Task: estimate the r2SCAN result for AcRe2O8Br [C2/m].
Answer: m* of holes at 2° from the a-axis 24 m₀ and hole effective mass along the b axis 45 m₀

Task: estimate the r²SCAN+rVV10 result for Cs3Na2PuCl9 [P-3m1].
Answer: m* of holes parallel to the (001) plane 2.5 m₀

Q: What does r2SCAN give for Na2Zn(OH)4 [P2_1/c]?
A: The m* of holes at 19° from the a-axis is 6.4 m₀, the hole effective mass along the b axis is 17 m₀ and the hole effective mass m_h* at 19° from the (001) normal is 19 m₀.

Q: What does r2SCAN give for Na6FeS4 [P63mc]?
A: The m* of holes parallel to the (001) plane is 34 m₀ and the hole effective mass along the c axis is 5.7 m₀.

Task: estimate the r²SCAN+U result for CoAlW2O8 [P-1].
Answer: effective mass of holes at 10° to the b-axis 5.1 m₀ and hole eff. mass (10° from bc-plane normal) 12 m₀

Q: What does r2SCAN give for TeO3 [Pnna]?
A: The hole effective mass along the c axis is 1.5 m₀, the hole effective mass along the b axis is 4.7 m₀ and the hole effective mass along the a axis is 7.9 m₀.

Q: What does r²SCAN+rVV10 give for Ba2AgN [R3m]?
A: The m* of holes parallel to the (001) plane is 0.69 m₀ and the hole effective mass along the c axis is 0.80 m₀.

Q: What does r2SCAN give for Na4CuAuAs2 [C2/m]?
A: The hole effective mass m_h* at 3° from the (001) normal is 0.14 m₀, the m* of holes at 3° from the a-axis is 1.3 m₀ and the hole effective mass along the b axis is 16 m₀.

Task: estimate the r²SCAN+rVV10 result for LaSbO3 [P21/m].
Answer: hole effective mass along the a axis 0.59 m₀, hole effective mass along the b axis 0.82 m₀ and effective hole mass along the ab-plane normal 21 m₀

Q: What does r²SCAN+rVV10 give for FrBiPo2 [R-3m]?
A: The m* of holes parallel to the (001) plane is 0.68 m₀ and the hole effective mass along the c axis is 2.5 m₀.

Q: What does r2SCAN give for Rb3Cd2ZnF9 [P-3m1]?
A: The m* of holes parallel to the (001) plane is 1.2 m₀ and the hole effective mass along the c axis is 1.2 m₀.

Task: estimate the r²SCAN+rVV10 result for C7H8ClNOZn [P2_12_12_1].
Answer: hole effective mass along the a axis 11 m₀ and hole effective mass along the b axis 20 m₀

Task: estimate the r2SCAN result for Li2U3V2O15 [I4_1/amd].
Answer: m* of holes parallel to the (001) plane 12 m₀

Task: estimate the r2SCAN result for La3Ge6N11 [P4bm].
Answer: m* of holes parallel to the (001) plane 3.2 m₀ and hole effective mass along the c axis 1.7 m₀

Task: estimate the r2SCAN result for Ba3Sc2MoO9 [P-3m1].
Answer: m* of holes parallel to the (001) plane 1.9 m₀ and hole effective mass along the c axis 5.1 m₀

Q: What does r2SCAN give for NaC2N3 [P2_1/c]?
A: The m* of holes at 3° from the a-axis is 4.1 m₀ and the hole effective mass m_h* at 3° from the (001) normal is 35 m₀.